Formula; Functional; Remark; 0 K thermochemical limit for the reaction [eV]
gas-phase dissociative electron attachment e⁻ + Zn(allyl)Me → Zn(allyl)⁻ + CH3; ωB97M-V//ωB97X-D3(BJ); not checked against measurements; 1.89